Computed values

At the ωB97M-V/SMD//B3LYP-D4 level, the Si–Si bond-breaking reaction of NH4⁺/F⁻ with SiF3-SiH3, a cluster model for silicon, in water (explicit solvation by 3 extra waters, 1 molar etchant in preassociated form, associative channel) (remark: this method missed its lab check) shows an electronic energy of the fourth transition state relative to the separated reactants (2 H transfers) of -13.5 kJ/mol and an electronic energy of the product complex relative to the separated reactants of -189.3 kJ/mol.